Computed values

Task: estimate the r²SCAN result for an O atom (bonded to 1 In, 1 Ga and 1 Zn; 3.67 Å from the defect) at interstitial H (charge +1; as a hydroxyl; nearest metals Ga at 2.4 Å, Zn at 2.6 Å, In at 2.7 Å, Ga at 3.2 Å and Zn at 3.3 Å) in reduced-density amorphous InGaZnO4 (ρ = 4.75 g cm⁻³) (remark: not checked against measurements; a learned potential made the glass; includes a lasting rearrangement of the glass; without the cell's charged background, about 0.2 eV higher per unit of positive charge; with the core hole its sign may differ).
Answer: initial-state O 1s binding-energy shift (relative to its element's mean in the defect-free film) -0.35 eV and initial-state O 1s binding-energy shift (relative to the same atom without the defect) -0.33 eV